Calculated properties

We ran r2SCAN on cubic Cr₄SiSe₈ (F4̄3m, cubic) and found that its field gradient Vzz (Cr) is -0.53 ×10²¹ V/m², its field gradient's asymmetry (Cr) is 0.11, its quadrupole coupling size (Cr) is 1.91 MHz, its highest NQR line (Cr) is 0.958 MHz, its field gradient Vzz (Si) is 0.041 ×10²¹ V/m² and its field gradient's asymmetry (Si) is 0.00.